At the DFT-PBEsol level, an α-In2Se3-type monolayer of In2S3 (at +4% biaxial strain, relaxed from a polar start, fourfold metal below and sixfold above) (remark: not checked against measurements) shows a VBM energy with the top-side vacuum level set to zero of -7.060 eV and an E_CBM w.r.t. the vacuum above the top surface of -6.165 eV.
According to rev-vdW-DF2 with spin-orbit coupling, the AbA BcB AbA BcB AbA polytype of 5-layer WSe2 (sites labeled bottom to top, uppercase for anions and lowercase for cations) (remark: not checked against measurements) has a Γ-point valence band edge referenced to the upper vacuum level of -5.003 eV, a VBM weight on layer 1 from the bottom of 6 %, a VBM weight on layer 2 from the bottom of 27 %, a VBM weight on layer 3 from the bottom of 35 %, a VBM weight on layer 4 from the bottom of 27 % and a VBM weight on layer 5 from the bottom of 6 %.
At the optB86b-vdW level, an antiparallel bilayer of H-MoTe2 in AbA BaB stacking (sites labeled bottom to top, uppercase for anions and lowercase for cations) (remark: not checked against measurements) shows a VBM energy with the top-side vacuum level set to zero of -4.995 eV and an E_CBM w.r.t. the vacuum above the top surface of -4.023 eV.
At the rev-vdW-DF2 level, parallel-stacked bilayer MoS2 in AbA BcB registry (biaxially strained by +4%, stacking written from the bottom layer up, anion sites capitalized) (remark: not checked against measurements) shows a VBM energy with the top-side vacuum level set to zero of -5.532 eV and an E_CBM w.r.t. the vacuum above the top surface of -5.093 eV.
At the HSE06 on r2SCAN+rVV10 geometries level, a vdW heterobilayer (top layer SnS2, bottom layer HfS2, 0° twist, AbC BcA stacking) (stacking order: bottom → top, anions: uppercase, in-plane lattices: strained to match) (remark: not checked against measurements) shows a Γ-point valence band edge referenced to the upper vacuum level of -7.089 eV, a VBM weight on layer 1 from the bottom of 99 %, a VBM weight on layer 2 from the bottom of 1 %, a CBM energy at the M point referenced to the top-surface vacuum level of -5.057 eV, a share of the CBM partial charge density in layer 1 from the bottom of 62 % and a share of the CBM partial charge density in layer 2 from the bottom of 38 %.
According to rev-vdW-DF2, a 5-layer stack of WS2 in AbA BcB CbC BcB CbC stacking (sites labeled bottom to top, uppercase for anions and lowercase for cations) (remark: not checked against measurements) has a VBM energy with the top-side vacuum level set to zero of -5.374 eV and an E_CBM w.r.t. the vacuum above the top surface of -4.311 eV.
At the r2SCAN+rVV10 level, a bilayer of α-In2Se3-type Ga2S3 (fourfold side up) on α-In2Se3-type Ga2S3 (fourfold side down) in AbBcA BcAaB stacking (sites lettered from the bottom, anions in capitals) (remark: not checked against measurements) shows an E_VBM − E_vac(top) at 0.31 of the way from Γ to M of -5.545 eV, a VBM weight on layer 1 from the bottom of 50 %, a VBM weight on layer 2 from the bottom of 50 %, a CB minimum w.r.t. the vacuum above the top surface (k at 0.92 of Γ→M) of -3.428 eV, a share of the CBM partial charge density in layer 1 from the bottom of 50 % and a share of the CBM partial charge density in layer 2 from the bottom of 50 %.
At the rev-vdW-DF2 level, a stack of MoSe2, MoSe2 and WSe2 (bottom to top) in AbA BcB CbC stacking (stacking order: bottom → top, anions: uppercase, in-plane lattices: strained to match) (remark: not checked against measurements) shows a VBM energy with the top-side vacuum level set to zero of -5.221 eV and an E_CBM w.r.t. the vacuum above the top surface of -4.198 eV.